Within r2SCAN+rVV10, Cu2AgSbSe4 (I-4) is found to have a mass per unit volume of 5.87 g/cm³, an E_compound − E_competing phases of 38 meV atom⁻¹, a cohesive energy per atom of 3.30 eV atom⁻¹ and a DOS at the Fermi level of 0.22 per eV per atom.
Within r²SCAN, Sc4ZrN5 (I4/mmm) is found to have a mass per unit volume of 4.93 g/cm³, an E_compound − E_competing phases of 8 meV atom⁻¹, a cohesive energy per atom of 6.74 eV atom⁻¹ and a DOS at the Fermi level of 0.13 per eV per atom.
Mg2AsN3 (Cmc21) was studied in r²SCAN, where its mass per unit volume equals 3.83 g/cm³, its E_compound − E_competing phases equals -139 meV atom⁻¹ and its cohesive energy per atom equals 4.10 eV atom⁻¹.
Within r²SCAN, the Pd-Pt-Cu compound Pd6PtCu (Fm-3m) is found to have a mass per unit volume of 12.75 g/cm³, a cohesive energy per atom of 4.31 eV atom⁻¹ and a DOS at the Fermi level of 1.50 per eV per atom.
Within r²SCAN, Co11ZnGa24 (I4/mmm) is found to have a mass per unit volume of 7.41 g/cm³, an E_compound − E_competing phases of 37 meV atom⁻¹, a cohesive energy per atom of 3.54 eV atom⁻¹ and a DOS at the Fermi level of 0.48 per eV per atom.
Within r²SCAN, Si63C (P-43m) (spin-unpolarized) is found to have a mass per unit volume of 2.34 g/cm³ and a cohesive energy per atom of 4.69 eV atom⁻¹.
Cd2Li3SbO6 (C2/m) was studied in r²SCAN, where its mass per unit volume equals 5.73 g/cm³, its E_compound − E_competing phases equals 26 meV atom⁻¹ and its cohesive energy per atom equals 3.95 eV atom⁻¹.
cubic CoO (Fm-3m) was studied in r²SCAN, where its mass per unit volume equals 6.58 g/cm³ and its cohesive energy per atom equals 4.86 eV atom⁻¹. Measurements on it find a density of 6.45 g/cm³ (cubic, 298 K) and a cohesive energy of 911.8 kJ/mol (298.15 K, atomisation enthalpy at 298 K).